Task: estimate the rev-vdW-DF2 result for the dissociation of adsorbed CH$_{3}$CC to adsorbed CH$_{2}$CC and H on Sc/Si-terminated ScSi(010) (unit cell with c < a < b) (remark: this method missed its lab check).
Answer: energy barrier for the surface reaction from the adsorbed initial state 0.82 eV

Task: estimate the r2SCAN+rVV10//rev-vdW-DF2 result for the reaction Pt(CH3)2(CO)2* → Pt(CH3)(CO)2* + CH3* on Si-terminated PtSi(011) (axes b < a < c) (remark: the same calculation in rev-vdW-DF2 missed its lab check; it probably has a faster way to split).
Answer: energy barrier for the surface reaction from the adsorbed initial state 0.26 eV and E$_{TS}$ relative to the gas-phase reactant -1.38 eV